DFT results

monoclinic (P21/c) ZrO2 with S on 6.25% of the anion sites (Zr$_{32}$O$_{60}$S$_{4}$ supercell, zero stress) was studied in r2SCAN+rVV10 (remark: not checked against measurements), where its tr(ε$_{∞}$)/3 equals 5.40.

tetragonal (P42/nmc) Hf0.5Zr0.5O2 with Ge on 3.12% of the cation sites and uncompensated vacancies on 1.56% of the O sites (stress-free, one quasi-random Zr16Hf15GeO63 cell) was studied in r²SCAN (remark: not checked against measurements; the tetragonal cell is distorted, and is tetragonal only on average), where its tr(ε$_{∞}$)/3 equals 4.94.

Within HSE, Nd-doped polar orthorhombic HfO$_{2}$ (Pca2₁) with Nd on 6.25% of cation sites and charge-compensating vacancies on 1.56% of O sites (relaxed lattice parameters and positions (zero stress), one Hf$_{30}$Nd$_{2}$O$_{63}$ SQS, no configurational averaging) (remark: not checked against measurements) is found to have a tr(ε$_{∞}$)/3 of 4.38.

Within r2SCAN+rVV10, tetragonal (P42/nmc) Hf$_{0.5}$Zr$_{0.5}$O$_{2}$ co-doped with Y on 12.5% and Ce on 6.25% of the cation sites, with compensating vacancies on 3.12% of the O sites (relaxed lattice parameters and positions (zero stress), one Hf$_{13}$Zr$_{13}$Y$_{4}$Ce$_{2}$O$_{62}$ SQS, no configurational averaging) (remark: not checked against measurements; the tetragonal cell is distorted, and is tetragonal only on average; nearer to cubic than to tetragonal) is found to have a tr(ε$_{∞}$)/3 of 4.93.

Within r²SCAN, polar orthorhombic (Pca21) Hf0.75Zr0.25O2 with Sr on 6.25% of the cation sites and compensating vacancies on 3.12% of the O sites (stress-free, one quasi-random Hf23Zr7Sr2O62 cell) (remark: not checked against measurements) is found to have a tr(ε$_{∞}$)/3 of 4.67.

polar orthorhombic (Pca21) ZrO2 with Al on 6.25% of the cation sites, Ge on 3.12% of the cation sites and compensating vacancies on 1.56% of the O sites (stress-free, one quasi-random Zr29Al2GeO63 cell) was studied in r²SCAN (remark: not checked against measurements; the polar phase is strongly distorted), where its tr(ε$_{∞}$)/3 equals 4.88.

Within r2SCAN+rVV10, tetragonal (P42/nmc) Hf0.5Zr0.5O2 with Ca on 3.12% of the cation sites and compensating vacancies on 1.56% of the O sites (clamped to the polar phase's (001) plane at 0% biaxial strain, in its own lowest orientation, one quasi-random Zr16Hf15CaO63 cell) (remark: not checked against measurements) is found to have a tr(ε$_{∞}$)/3 of 4.86.

Within r2SCAN+rVV10, polar orthorhombic (space group No. 29) ZrO$_{2}$ co-substituted with Y (12.5% of cation sites) and Ge (6.25% of cation sites) plus compensating O-site vacancies (3.12% of O sites) (relaxed lattice parameters and positions (zero stress), one Zr$_{26}$Y$_{4}$Ge$_{2}$O$_{62}$ SQS, no configurational averaging) (remark: not checked against measurements; the polar phase is strongly distorted) is found to have a tr(ε$_{∞}$)/3 of 4.80.

Hf$_{0.5}$Zr$_{0.5}$O$_{2}$ with the monoclinic P21/c structure, Mg acceptors on 6.25% of the cation sublattice, O-site vacancies (3.12%) providing charge compensation (relaxed lattice parameters and positions (zero stress), one Hf$_{15}$Zr$_{15}$Mg$_{2}$O$_{62}$ SQS, no configurational averaging) was studied in DFT-LDA (remark: not checked against measurements), where its tr(ε$_{∞}$)/3 equals 4.97.

Ba-doped tetragonal (P42/nmc) Hf$_{0.5}$Zr$_{0.5}$O$_{2}$ with Ba on 3.12% of cation sites and compensating vacancies on 1.56% of O sites (in-plane lattice fixed to the polar phase's (001) plane at +1% biaxial strain, most stable orientation of this phase, one Zr$_{16}$Hf$_{15}$BaO$_{63}$ special quasirandom structure) was studied in DFT-LDA (remark: not checked against measurements; the tetragonal cell is distorted, and is tetragonal only on average), where its tr(ε$_{∞}$)/3 equals 5.29.

Gd-Ta co-doped m-HfO$_{2}$ (P21/c), 3.12 cat% Gd and 3.12 cat% Ta (relaxed lattice parameters and positions (zero stress), one Hf$_{30}$GdTaO$_{64}$ SQS, no configurational averaging) was studied in r2SCAN+rVV10 (remark: not checked against measurements), where its tr(ε$_{∞}$)/3 equals 4.61.

monoclinic (P21/c) ZrO2 with Dy on 6.25% of the cation sites and compensating vacancies on 1.56% of the O sites (stress-free, one quasi-random Zr30Dy2O63 cell) was studied in GGA-PBEsol (remark: not checked against measurements), where its tr(ε$_{∞}$)/3 equals 5.20.

polar o-HfO$_{2}$ co-doped with cation-site La (3.12%) and anion-site F (1.56%) (relaxed lattice parameters and positions (zero stress), one Hf$_{31}$LaO$_{63}$F SQS, no configurational averaging) was studied in r2SCAN+rVV10 (remark: not checked against measurements), where its tr(ε$_{∞}$)/3 equals 4.70.

Within GGA-PBEsol, P21/c-phase HfO$_{2}$ with 12.5% of cation sites Y, 6.25% of cation sites Ce and 3.12% of O sites vacant to compensate charge (relaxed lattice parameters and positions (zero stress), one Hf$_{26}$Y$_{4}$Ce$_{2}$O$_{62}$ SQS, no configurational averaging) (remark: not checked against measurements) is found to have a tr(ε$_{∞}$)/3 of 4.94.

monoclinic (P21/c) HfO2 with La on 6.25% of the cation sites, Ce on 3.12% of the cation sites and compensating vacancies on 1.56% of the O sites (stress-free, one quasi-random Hf29La2CeO63 cell) was studied in r2SCAN+rVV10 (remark: not checked against measurements), where its tr(ε$_{∞}$)/3 equals 4.66.

Within GGA-PBEsol, tetragonal (P42/nmc) ZrO2 with La on 6.25% of the cation sites, Si on 3.12% of the cation sites and compensating vacancies on 1.56% of the O sites (stress-free, one quasi-random Zr29La2SiO63 cell) (remark: not checked against measurements) is found to have a tr(ε$_{∞}$)/3 of 5.45.

Within r2SCAN+rVV10, monoclinic (P21/c) Hf0.5Zr0.5O2 with Al on 6.25% of the cation sites, Si on 3.12% of the cation sites and compensating vacancies on 1.56% of the O sites (stress-free, one quasi-random Zr15Hf14Al2SiO63 cell) (remark: not checked against measurements) is found to have a tr(ε$_{∞}$)/3 of 4.56.

monoclinic (P21/c) Hf0.5Zr0.5O2 with N on 6.25% of the anion sites and compensating vacancies on 3.12% of the O sites (stress-free, one quasi-random Hf16Zr16O58N4 cell) was studied in HSE (remark: not checked against measurements), where its tr(ε$_{∞}$)/3 equals 4.51.

tetragonal (P42/nmc) ZrO2 (clamped to the polar phase's (001) plane at -3% biaxial strain, in its own lowest orientation) was studied in DFT-LDA (remark: not checked against measurements), where its tr(ε$_{∞}$)/3 equals 5.59.

Fe-doped polar orthorhombic ZrO$_{2}$ (Pca2₁) with Fe on 12.5% of cation sites and charge-compensating vacancies on 3.12% of O sites (relaxed lattice parameters and positions (zero stress), one Zr$_{28}$Fe$_{4}$O$_{62}$ SQS, no configurational averaging) was studied in HSE (remark: not checked against measurements; the polar phase is strongly distorted), where its tr(ε$_{∞}$)/3 equals 4.69.

Hf$_{0.5}$Zr$_{0.5}$O$_{2}$ with the monoclinic P21/c structure, Eu acceptors on 18.8% of the cation sublattice, O-site vacancies (4.69%) providing charge compensation (relaxed lattice parameters and positions (zero stress), one Hf$_{13}$Zr$_{13}$Eu$_{6}$O$_{61}$ SQS, no configurational averaging) was studied in HSE (remark: not checked against measurements), where its tr(ε$_{∞}$)/3 equals 4.23.

tetragonal (P42/nmc) ZrO$_{2}$ co-doped with Al on 6.25% and Si on 3.12% of the cation sites, with compensating vacancies on 1.56% of the O sites (relaxed lattice parameters and positions (zero stress), one Zr$_{29}$Al$_{2}$SiO$_{63}$ SQS, no configurational averaging) was studied in GGA-PBEsol (remark: not checked against measurements; the cell is held, and may deform if free), where its tr(ε$_{∞}$)/3 equals 5.35.

m-phase ZrO$_{2}$ (P21/c) with a tin content of 25% of all cations (relaxed lattice parameters and positions (zero stress), one Zr$_{24}$Sn$_{8}$O$_{64}$ SQS, no configurational averaging) was studied in r2SCAN+rVV10 (remark: not checked against measurements), where its tr(ε$_{∞}$)/3 equals 4.72.

Pca2₁ Hf$_{0.5}$Zr$_{0.5}$O$_{2}$ with 18.8% Sn on the cation sites (relaxed lattice parameters and positions (zero stress), one Hf$_{13}$Zr$_{13}$Sn$_{6}$O$_{64}$ SQS, no configurational averaging) was studied in r²SCAN (remark: not checked against measurements), where its tr(ε$_{∞}$)/3 equals 4.77.

Pca21-phase HfO$_{2}$ with Zr on 50% of cation sites, the Zr dopants taking adjacent cation planes normal to the polar phase's c axis in succession (Hf$_{16}$Zr$_{16}$O$_{64}$ supercell, zero stress) was studied in GGA-PBEsol (remark: not checked against measurements), where its tr(ε$_{∞}$)/3 equals 5.33.

Within GGA-PBEsol, tetragonal (P42/nmc) HfO2 with Fe on 12.5% of the cation sites and compensating vacancies on 3.12% of the O sites (stress-free, one quasi-random Hf28Fe4O62 cell) (remark: not checked against measurements; the tetragonal cell is distorted, and is tetragonal only on average) is found to have a tr(ε$_{∞}$)/3 of 5.46.

Within HSE, tetragonal P42/nmc HfO$_{2}$ with C substituting 3.12% of the cations (relaxed lattice parameters and positions (zero stress), one Hf$_{31}$CO$_{64}$ SQS, no configurational averaging) (remark: not checked against measurements; the tetragonal cell is distorted, and is tetragonal only on average) is found to have a tr(ε$_{∞}$)/3 of 4.35.

Within GGA-PBEsol, Sr-doped tetragonal (P42/nmc) Hf$_{0.5}$Zr$_{0.5}$O$_{2}$ with Sr on 3.12% of cation sites and compensating vacancies on 1.56% of O sites (in-plane lattice fixed to the polar phase's (111) plane at -2% biaxial strain, most stable orientation of this phase, one Zr$_{16}$Hf$_{15}$SrO$_{63}$ special quasirandom structure) (remark: not checked against measurements; the tetragonal cell is distorted, and is tetragonal only on average) is found to have a tr(ε$_{∞}$)/3 of 5.29.

monoclinic (P21/c) HfO2 with Y on 6.25% of the cation sites, Ti on 3.12% of the cation sites and compensating vacancies on 1.56% of the O sites (stress-free, one quasi-random Hf29Y2TiO63 cell) was studied in HSE (remark: not checked against measurements), where its tr(ε$_{∞}$)/3 equals 4.23.

Within r2SCAN+rVV10, tetragonal P42/nmc HfO$_{2}$ with Sn substituting 18.8% of the cations (relaxed lattice parameters and positions (zero stress), one Hf$_{26}$Sn$_{6}$O$_{64}$ SQS, no configurational averaging) (remark: not checked against measurements; the tetragonal cell is distorted, and is tetragonal only on average) is found to have a tr(ε$_{∞}$)/3 of 4.65.

Within r²SCAN, tetragonal (P42/nmc) Hf0.5Zr0.5O2 with Y on 6.25% of the cation sites and compensating vacancies on 1.56% of the O sites (clamped to the polar phase's (111) plane at -2% biaxial strain, in its own lowest orientation, one quasi-random Hf15Zr15Y2O63 cell) (remark: not checked against measurements; the tetragonal cell is distorted, and is tetragonal only on average) is found to have a tr(ε$_{∞}$)/3 of 4.79.

Within GGA-PBEsol, tetragonal P42/nmc Hf$_{0.5}$Zr$_{0.5}$O$_{2}$ with Ce substituting 12.5% of the cations (in-plane lattice fixed to the polar phase's (001) plane at -2% biaxial strain, most stable orientation of this phase, one Hf$_{14}$Zr$_{14}$Ce$_{4}$O$_{64}$ special quasirandom structure) (remark: not checked against measurements) is found to have a tr(ε$_{∞}$)/3 of 5.74.